Simulation summary

amorphous oxide of In and Ga in the atomic ratio 1:2, O atom (neighbours Ga at 1.85 Å (which has 4 O), Ga at 1.86 Å (4 O), Ga at 1.96 Å (5 O); 3.0 Å from the defect) at an O vacancy (charge +2; the missing O was bonded to 3 Ga; nearest metals Ga at 2.2 Å, Ga at 2.6 Å, Ga at 2.6 Å, Ga at 3.1 Å and Ga at 3.2 Å) / r²SCAN with half a core hole (remark: such values missed their lab check; a learned potential made the glass; includes a lasting rearrangement of the glass) / E<sub>onset</sub>(with defect) − E<sub>onset</sub>(without defect) for the same atom's O K-edge absorption -0.22 eV / change in oxygen K-edge X-ray absorption centroid energy from that of the same atom without the defect 0.00 eV
reaction Ru(cod)(CO)3* → Ru(cyclo[CCH2CH2CHCHCH2CH2CH])(CO)3* + H* on Ru(0001) precovered with 10.1 H per nm², 1.59 nm² cell, cod: 1,5-cyclooctadiene / optB88-vdW//rev-vdW-DF2 (remark: the same calculation in rev-vdW-DF2 missed its lab check on clean surfaces' barriers; the barrier may be far too high, as the path may not begin at the reactant's lowest pose; the search may have missed a lower arrangement of the layer; only an estimate, as no saddle converged) / transition-state energy relative to the gas-phase reactant -2.70 eV / transition-state energy relative to that on the clean surface, both referenced to the gas phase 0.73 eV